- Mo3W2S3Se7 [Cm, #8]: r²SCAN+D3(BJ) direction-averaged hole mass m_h (harmonic mean) 0.824 mₑ
- HgCdSeTe [R3m, #160]: PBEsol E_f -0.3 eV/atom
- YCu [Pm-3m], (110) surface, 9.8 Å film: PBE surface energy 1.1 J m⁻²
- Ti2TaBa3O9 [P-3m1, #164], substitutional N impurity at the O site (next to 2 Ti), site fraction 1/18: r2SCAN (remark: doubtful: it includes the strain energy of another functional's geometry) substitutional energy 3.2 eV
- cubic ScB12(001) surface, d_slab = 11.1 Å: optB88-vdW workfunction 5.7 eV
- MoTiC2 [R-3m, #166]: SCAN DOS near E_F (about ±0.4 eV) 0.333 states/eV per atom
- RhSi [P21/c], (001) surface, 7.7 Å film: PET-MAD-S 1.6 (machine-learned potential) surface energy 1.6 J m⁻²
- NiCu4 [C2/m], (100) surface, 10.7 Å film: LDA surface energy 2.2 J m⁻²
- Ga2NP [P3m1, #156]: MACE-MPA-0 (machine-learned potential) E_f -0.2 eV/atom
- ZrHf2S4Se2 [C2/m, #12]: PBE+D3(BJ) calculated E_g^dir 0.792 eV
- MoSeTe [P63mc, #186], sheet, N = 2 layers: HSE06@PBE calculated electronic band gap 1.2 eV
- SnS2 [I-42d], (110) surface, 11.7 Å film: HSE06@PBE calculated electronic band gap 2.6 eV [experiment: SnS2 (P-3m1): band gap 2.22 eV (single crystal, n-type, grown by chlorine vapor transport)]
- MgCdZn4O6 [P1], Mn substituting for Zn (site 4 of 4), 1 in 8: PBEsol total spin moment per cell 4.938 μB, largest atomic spin magnetic moment 3.794 μB
- GaSrSiH(11-20) surface [P3m1, #156], d_slab = 6.3 Å: HSE06@PBE IP 4.1 eV
- Al2Hf4CN(11-20) surface [P-3m1, #164], d_slab = 8.0 Å: PBEsol calculated electronic band gap 0.0 eV
- Y2Sc2InN5 [C2/m], (100) surface, 19.2 Å film: PET-OMat-S (machine-learned potential) surface energy 2.4 J m⁻²
- GaIn2Sb3 [P3m1, #156], substitutional Pb impurity at the In site (site 1 of 2), site fraction 1/8: SevenNet-0 (machine-learned potential) substitutional energy 0.5 eV
- NbTaHfC3(110) surface [I4mm, #107], d_slab = 4.5 Å: PBE DOS near E_F (about ±0.2 eV) 0.394 states/eV per atom
- Ag2Mo3 [C2/m, #12]: rev-vdW-DF2 (remark: doubtful: it includes the strain energy of another functional's geometry) E_f 0.5 eV/atom
- ordered Sn0.25Ge0.125Si0.625 [R3m, #160]: r2SCAN DOS near E_F (about ±0.4 eV) 0.044 states/eV per atom
- InAlN2 [P3m1], Cd substituting for In (site 2 of 2), 1 in 8: WC calculated maximum bandgap in the neighbourhood of the Fermi energy 0.564 eV, calculated electronic gap between occupied and empty levels 0.000 eV [experiment: Al0.5In0.5N (alloy, wurtzite, P63mc): optical gap 2.56 eV (film, sputtered on sapphire, degenerate n-type 10^20-10^21 cm-3, Burstein-Moss shifted)]
- Sn4TeS3Se4 [P3m1, #156], sheet, 1 layer thick: r²SCAN+D3(BJ) average nearest-neighbor distance 2.656 Å, thickness between the outermost atoms 3.450 Å, a-axis length 7.589 Å
- ordered Zr0.25Ti0.75O2 [C2/m, #12]: PBE E_f -3.1 eV/atom
- ordered Ti0.5Zr0.5(100) surface [Pmmn, #59], d_slab = 9.2 Å: PBEsol workfunction 3.2 eV